[DFT (r2SCAN)] Ir [Fm-3m], free-standing 1.11 nm thick (111) film, 5 atomic layers, with 7.8 F atoms/nm² adsorbed in an ordered layer on the top face: density of states at the Fermi level (per atom of the conductor) = 1.04 states/(eV atom)
[DFT (PBEsol)] NiAl [Pm3̄m], randomly distributed O interstitials, 6.1 defects per 100 lattice sites (remark: not fully relaxed): density of states at the Fermi level = 0.39 states/(eV atom)